Calculated properties

r²SCAN run on Mo(110)/BCC Ta(110) coincidence interface doped with Sn, A = 0.63 nm² per solute, coincidence lattice of 9:8 surface meshes, azimuthal rotation 19.5°, Ta strained by 1.1% and 1.1% (remark: not checked against measurements; an idealized interface, with no sites tried inside the Ta; an atom of the conductor has entered the other material) finished: FS segregation energy on the Ta side of the fracture (reference: substitutional solute in bulk Mo, negative = bound) = -2.60 eV
r²SCAN run on Fe at the coincidence interface of Mo(110) with β-Si3N4(0001), one solute atom per 1.05 nm², matched at 15:2 surface cells, rotated by 19.5°, Si3N4 strained by 3.6% and 1.5% (remark: not checked against measurements; an idealized interface, with no sites tried inside the Si3N4; the fracture surfaces are metastable) finished: surface segregation energy E_seg^surf relative to substitution in bulk Mo, solute on the Mo fracture surface (negative if bound) = -0.41 eV
r²SCAN run on Rh at the Σ13 (510)[001] symmetric tilt grain boundary in bcc Mo, one solute atom per 0.76 nm² (remark: not checked against measurements) finished: FS segregation energy with the solute in its most stable site on either fracture surface, substitutional site in bulk Mo as zero (negative = bound) = -1.83 eV
r²SCAN run on indium at the coincidence-lattice interface between the (110) face of Mo and the (0001) face of Ru, A = 1.05 nm² per solute, coincidence lattice of 15:16 surface meshes, azimuthal rotation 24.7°, Ru strained by 3% and 0.9% (remark: not checked against measurements; an idealized interface, with no sites tried inside the Ru) finished: surface segregation energy E_seg^surf relative to substitution in bulk Mo, solute on the Mo fracture surface (negative if bound) = -2.20 eV
r²SCAN run on phosphorus at the coincidence-lattice interface between the (110) face of Mo and the (0001) face of Ti, A = 1.05 nm² per solute, coincidence lattice of 15:14 surface meshes, azimuthal rotation 0.4°, Ti strained by 1.4% and -0.6% (remark: not checked against measurements; an idealized interface, with no sites tried inside the Ti; the partner has distorted; the host has moments that may be an artifact) finished: surface segregation energy E_seg^surf relative to substitution in bulk Mo, solute on the Mo fracture surface (negative if bound) = -2.48 eV